DFT-r2SCAN predicts that interstitial C near the interface of SiO2 on the polar faces of 4H-SiC (model 3) (4.9 Å into the amorphous SiO2 from interface 1, the Si face, (0001), of 4H-SiC against SiO2, bonded to 1 O + 1 Si at charge +2, bonded to 1 O + 2 Si at charge -1) (remark: one site in one model; shallow levels aren't counted; includes a wider rearrangement of the stack) has an equilibrium charge state for EF = E_VBM of 4H-SiC of 0.00 e and a stable charge q for a Fermi energy at the 4H-SiC conduction-band edge of -1 e.